Simulation summary

formula & system & method & remark & result \\
\hline
bare Cu(111) surface & C atom (bonded to 2 H and 2 C; one of 2 alike) of intact adsorbed BuOH, adsorbed at a surface density of 1.14 × 10¹⁴ per cm² & r2SCAN ΔSCF on r2SCAN+rVV10 geometries & its lab check passed, but had no case like this; the hole is probably overscreened in this small cell & binding energy Eb of the carbon 1s level with respect to the Fermi energy after calibration to one experimental line 284.82 eV \\
gaseous butanol (BuOH) & C atom (bonded to 3 H and C), gas phase, single molecule & RPBE ΔSCF on r2SCAN+rVV10 geometries & - & C 1s binding energy (referenced to the vacuum level, calibrated to one measured line) 290.39 eV; C 1s XPS peak shift in binding energy, referenced to C with 4 bonded H neighbours in CH4 vapour -0.45 eV \\
amorphous SiO2 surface at a coverage of 4.1 OH per nm² & C atom (in C6H16NSi; bonded to 3 H and Si; one of 2 alike) of the adsorbed product of the step O-H* + SiMe3(NEt2) → O-SiMe2(NEt2)* + CH4, adsorbed at a surface density of 0.69 × 10¹⁴ per cm² & PBEsol ΔSCF on r2SCAN+rVV10 geometries & its lab check passed, but had no case like this; one small patch, and a learned potential made the glass; the surface is metastable, as it has a lower form; the product may have lower forms & C 1s XPS peak position on a binding-energy scale zeroed at the adsorbate-free surface's vacuum level and calibrated with one measured line 289.78 eV \\
monoclinic ZrO2(-111) hydroxylated to 4.5 bridged OH groups/nm² & C atom (in C6H18HfN3; bonded to 3 H and N; one of 6 alike) of the adsorbed product of the step O-H* + Hf(NMe2)4 → O-Hf(NMe2)3* + HNMe2, adsorbed at a surface density of 0.75 × 10¹⁴ per cm² & PBEsol ΔSCF on r2SCAN+rVV10 geometries & its lab check passed, but had no case like this; the product may have lower forms & C 1s XPS peak position on a binding-energy scale zeroed at the adsorbate-free surface's vacuum level and calibrated with one measured line 290.03 eV \\
hydroxylated monoclinic HfO2(-111), with 2.3 terminal OH and 2.3 bridging OH per nm² & C atom (in C9H24HfN3; bonded to 3 H and N; one of 3 alike) of the adsorbed product of the step O-H* + Hf(NEtMe)4 → O-Hf(NEtMe)3* + HNEtMe, coverage 0.76 per nm² & PBEsol ΔSCF on r2SCAN+rVV10 geometries & its lab check passed, but had no case like this; the product may have lower forms & C 1s XPS peak position on a binding-energy scale zeroed at the adsorbate-free surface's vacuum level and calibrated with one measured line 290.64 eV \\
bare (0001) surface of α-Al2O3 & C atom (bonded to H and 2 C; one of 5 alike) of intact adsorbed MgCp2, adsorbed at a surface density of 0.73 × 10¹⁴ per cm² & HSE06 ΔSCF on r2SCAN+rVV10 geometries & its lab check passed, but had no case like this; partly dissociated, with a bond stretched by over 18% & C 1s XPS peak position on a binding-energy scale zeroed at the adsorbate-free surface's vacuum level and calibrated with one measured line 288.94 eV \\
Mo(110)-(2×1)-O (θ = 1/2, 3-fold hollow sites) & C atom (bonded to H, C and S; one of 2 alike) of intact adsorbed thiophene, adsorbed at a surface density of 0.89 × 10¹⁴ per cm² & RPBE ΔSCF on r2SCAN+rVV10 geometries & its lab check passed, but had no case like this & binding energy Eb of the carbon 1s level with respect to the Fermi energy after calibration to one experimental line 284.44 eV \\
NiAl(110) (clean surface) & C atom (in C2H5; bonded to 2 H and C, and to Al and 2 Ni of the surface) of reacted GaEt3 (split into C4H10Ga (on Al and Ni) and C2H5 (on Al and Ni)), adsorbed at a surface density of 1.08 × 10¹⁴ per cm² & PBEsol ΔSCF on r2SCAN+rVV10 geometries & its lab check passed, but had no case like this; other products may be lower & binding energy Eb of the carbon 1s level with respect to the Fermi energy after calibration to one experimental line 284.05 eV \\